- intermetallic Nb4Co3Ni5 [No. 38]: DFT-PBEsol net spin moment 0.09 Bohr magnetons per atom
- intermetallic FePt4(100) [No. 87], film thickness 6.1 Å: HSE12s net spin moment 1.09 Bohr magnetons per atom
- L21 MnRh2Al(110), film thickness 6.3 Å: DFT-HSE06 net spin moment 1.26 Bohr magnetons per atom
- NiCuF6 [R-3], (11-20) surface, 9.7 Å film: DFT-HSE06 (remark: doubtful: the run may have ended in a false, metastable or unconverged electronic or spin state) net spin moment 0.38 Bohr magnetons per atom
- karelianite (vanadium sesquioxide): DFT-PBEsol net spin moment 0.44 Bohr magnetons per atom
- Co4Ga3Ge [P4/mmm]: HSE12 net spin moment 0.52 Bohr magnetons per atom
- intermetallic Co2PdNi6(001) [No. 12], film thickness 14.2 Å: DFT (LDA) net spin moment 0.85 Bohr magnetons per atom
- Ba2CrO3F [P4/nmm], (100) surface, 5.9 Å film: HISS net spin moment 0.43 Bohr magnetons per atom
- intermetallic U2Ir2Sn [No. 127]: MS0 net spin moment 0.35 Bohr magnetons per atom
- Rh2Co5RuNi4 [Cm]: DFT-PBEsol (remark: doubtful: it relaxed to a cell whose proportions differ from the given one's by over 8%) net spin moment 1.03 Bohr magnetons per atom
- CuS2C2O6F6 [P-1], sheet, 2 layers: r2SCAN+D3(BJ) net spin moment 0.06 Bohr magnetons per atom
- chromium indium chloride (Cr2InCl6) [No. 162], (10-11) slab, film thickness 12.7 Å: DFT-PBEsol net spin moment 0.78 Bohr magnetons per atom
- D019 Co3Pt(0001), film thickness 4.1 Å: r2SCAN+rVV10 net spin moment 1.66 Bohr magnetons per atom
- Cr4AgZnTe4Se4 [No. 44]: DFT-HSE06 net spin moment 0.81 Bohr magnetons per atom
- intermetallic Ti2Pd2Sn(10-11) [No. 166], film thickness 3.7 Å: MS0 net spin moment 0.41 Bohr magnetons per atom
- SrFeO2Cl [C2/m], (110) surface, 10.8 Å film: DFT-r2SCAN (remark: not the ground state) net spin moment 1.00 Bohr magnetons per atom
- magnesium manganese oxide (Mg3MnO4) [No. 139], (100) slab, film thickness 8.5 Å: BEEF-vdW (remark: not the ground state) net spin moment 0.62 Bohr magnetons per atom
- intermetallic Cr2Co5Ir [No. 139]: HISS (remark: doubtful: the cell isn't fully relaxed) net spin moment 2.14 Bohr magnetons per atom
- chromium cobalt boride (Cr2CoB2) [No. 127], (101) slab, film thickness 7.8 Å: r2SCAN+rVV10 net spin moment 1.00 Bohr magnetons per atom
- americium(III) chloride(0001) [No. 176], film thickness 6.2 Å: DFT-HSE06 net spin moment 1.50 Bohr magnetons per atom
- dicalcium manganate [No. 55]: DFT-PBEsol net spin moment 0.43 Bohr magnetons per atom
- francium vanadium telluride (FrVTe2) [No. 15], (001) slab, film thickness 8.5 Å: r2SCAN+D3(BJ) net spin moment 0.50 Bohr magnetons per atom
- Cs2KMoBr4Cl2 [No. 139]: DD-r2SCANH net spin moment 0.30 Bohr magnetons per atom
- intermetallic Ti5Mn4Cu(110) [No. 123], film thickness 8.4 Å: DFT-r2SCAN (remark: doubtful) net spin moment 0.57 Bohr magnetons per atom